Computed values

| formula | symmetry | case | theory | remark | result |
|---|---|---|---|---|---|
| CoPt2Pd | R-3m | (11-20) surface, 8.1 Å film | HSE12 | - | work function 4.71 eV |
| NpCu<sub>2</sub>Ge<sub>2</sub> | I4/mmm | (100) facet, 8.0 Å thin film | GGA-PBEsol | doubtful | net magnetic moment 0.86 μB/atom |
| In<sub>6</sub>AlGa<sub>3</sub>P<sub>10</sub> | Pm | - | GGA-PBEsol | - | density 4.408 g/cm³; mean distance to the nearest neighbour 2.428 Å; lattice constant a 6.978 Å; lattice constant b 4.042 Å; lattice constant c 16.65 Å; β of the conventional cell 97.94 ° |
| Au<sub>2</sub>CuSn<sub>4</sub> | C2/m | neutral native Sn interstitial (Sn<sub>i</sub>), periodic cell with 28 atoms | r2SCAN+SOC | - | density of states within about 0.4 eV of the Fermi level 0.364 states/eV per atom |